Computed values

crystal & case & functional & result \\
\hline
gaseous Ph & name: phenyl radical & ωB97X-D3(BJ) & Hirshfeld charge on the C atom not bonded to H -0.03 e; lowest CH Hirshfeld group charge 0.00 e; most positive Hirshfeld charge on a single CH group 0.01 e; Hirshfeld ρ$_{spin}$(C not bonded to H) 0.78; lowest Hirshfeld spin population among the CH groups -0.02; maximum Hirshfeld spin population on a single CH group 0.07 \\
gaseous Hguan⁺ & doublet, cation of: N,N'-diisopropyl-N'',N''-dimethylguanidine & ωB97X-D3(BJ) & Hirshfeld charge on the C atom not bonded to H 0.20 e; Hirshfeld partial charge on the NH unit 0.07 e; lowest Hirshfeld spin population among the CH$_3$ groups 0.00; maximum Hirshfeld spin population on a single CH$_3$ group 0.02; lowest Hirshfeld spin population among the CH groups 0.01; maximum Hirshfeld spin population on a single CH group 0.11 \\
gaseous Ph⁺ & singlet, cation of: phenyl radical & ωB97X-D3(BJ) & Hirshfeld charge on the C atom not bonded to H 0.24 e; lowest CH Hirshfeld group charge 0.10 e; most positive Hirshfeld charge on a single CH group 0.18 e \\
gaseous AcOnBu & name: butyl acetate & ωB97X-D3(BJ) & Hirshfeld charge on the C atom not bonded to H 0.20 e \\
gaseous C2H⁻ & singlet, anion of: ethynyl radical & ωB97X-D3(BJ) & Hirshfeld charge on the C atom not bonded to H -0.60 e; Hirshfeld partial charge on the CH unit -0.40 e \\